| formula | symmetry | system | method | remark | result |
|---|---|---|---|---|---|
| zinc-blende AlAs | F-43m | Co on Al's site, in its lowest form at each charge | DFT-HSE06 | not checked against measurements | relaxation volume in charge state -1 with the Fermi level at the valence band maximum -0.2 Å³; relaxation volume ΔV_rel of the -1 charge state, Fermi energy at the conduction band edge 3.2 Å³; change in formation energy per unit tensile biaxial strain in the (001) plane for charge state -1 with the Fermi level at the valence band maximum 1 meV/%; strain coefficient of the formation energy for uniaxial stress along [110], tension positive, charge state q = -1, E_F = VBM 1 meV/% |
| hexagonal lanthana | - | pair made of an O interstitial and a substitutional Al impurity at the La site (O_i–Al_La), global-minimum configuration found for each charge state | DFT-HSE06 | not checked against measurements | relaxation volume in charge state -2 with the Fermi level at the valence band maximum 6.3 Å³; relaxation volume ΔV_rel of the -2 charge state, Fermi energy at the conduction band edge 4.6 Å³; change in formation energy per unit tensile biaxial strain in the (001) plane for charge state -2 with the Fermi level at the valence band maximum 55 meV/%; strain derivative of the defect formation energy for uniaxial stress along [100] (tensile strain positive), charge state -2, E_F at the VBM, minimum over defect orientations -31 meV/%; max. dE_f/dε over orientations (uniaxial stress ∥ [100], tensile ε > 0, q = -2, E_F = E_VBM) 29 meV/% |